Simulation summary

| Crystal | Symmetry | System | Theory | Remark | Result |
|---|---|---|---|---|---|
| TiFeNiAl | F$\bar{4}$3m, No. 216 | - | mBEEF | doubtful | largest spin moment on one atom 1.112 μB |
| RhCo$_3$ | P$\bar{6}$m2, No. 187 | at the lattice parameters of FeCo$_3$ | PBEsol+SOC | - | density of states within about 0.2 eV of the Fermi level 1.197 states/eV per atom; largest spin moment on one atom 1.588 μB; largest orbital moment on one atom, in size 0.066 μB |